[PBEsol] trigonal Zn2Mg2S3Se (P3m1), P-for-Se substitution (PSe), 1 in every 4 substituted (remark: doubtful: the moment doesn't fit the electron count, so bands are partly filled on this k-mesh): total spin magnetic moment of the cell = 0.556 μ_B, maximum local spin moment = 0.119 μ_B
[r²SCAN] trigonal AlGa3In2As6 (P3m1), Hg-for-Al substitution (HgAl), 1 in every 4 substituted (remark: doubtful: the moment doesn't fit the electron count, so bands are partly filled on this k-mesh): total spin magnetic moment of the cell = 0.556 μ_B, maximum local spin moment = 0.049 μ_B
[PBEsol] monoclinic InSc2N3 (C2/m), neutral In vacancy (VIn), 36 atoms per supercell, pure elements as reference: E_f = 4.7 eV
[PET-OMat-S (machine-learned potential)] rhombohedral CaBaF4 (R-3m), (11-20) surface, 8.3-Å-thick slab: E_surf = 0.3 J/m²
[r2SCAN+rVV10] monoclinic WNbS4 (Cm), sheet, 1 ML: density of states N(E) averaged over approximately EF ± 0.2 eV = 0.404 states/eV per atom
[r²SCAN] monoclinic MgV2O6 (magnesium metavanadate) (C2/m), (1 1 0) surface, 9.6-Å-thick slab: electron affinity = 4.9 eV
[LDA] trigonal AlGaN2 (P3m1), (11-20) surface, 6.2-Å-thick slab: average nearest-neighbor distance ⟨dNN⟩ = 1.833 Å, geometric slab thickness excluding atomic radii = 4.777 Å, shortest nearest-neighbor distance = 1.770 Å
[PBE] rhombohedral CrSiTe3 (chromium silicon telluride) (R-3), sheet, 1 ML: maximum local spin moment = 2.835 μ_B
[PBEsol] orthorhombic Si7C3Ge4 (Imm2), Ga-for-Si substitution (GaSi) (site 6 of 7), 7.14% Ga-doped: length of lattice vector a = 3.472 Å, unit cell dimension b = 3.558 Å, c-axis lattice parameter = 35.96 Å, average of the 2 shortest interatomic distances from the doping site = 2.125 Å, change in average atomic volume = 0.561 %
[PBE] orthorhombic InScYN3 (Imm2), (0 1 0) surface, 7.1-Å-thick slab: valence band maximum below the vacuum level = 3.9 eV
[PBEsol] cooperite (platinum(II) sulfide), (1 0 1) surface, 15.1-Å-thick slab: E_surf = 0.9 J/m²
[r²SCAN] monoclinic NiPdSi2 (P21/m), (1 1 0) surface, 8.6-Å-thick slab: density of states N(E) averaged over approximately EF ± 0.2 eV = 0.302 states/eV per atom
[PBE] orthorhombic GaInN2 (Pmc21): length of lattice vector a = 3.376 Å, unit cell dimension b = 5.904 Å, c-axis lattice parameter = 5.506 Å
[PBE] monoclinic NiCoGeSi (P21), (0 0 1) surface, 9.2-Å-thick slab: E_surf = 1.0 J/m²
[WC] LiAlO2 (P41212), Ga substituting for Al, 1 in 8 (remark: doubtful: it includes the strain energy of another functional's geometry): substitution energy = 2.9 eV
[PET-OMAD-S (machine-learned potential)] tetragonal copper(I) sulfide, (0 0 1) surface, 10.4-Å-thick slab: E_surf = 0.6 J/m²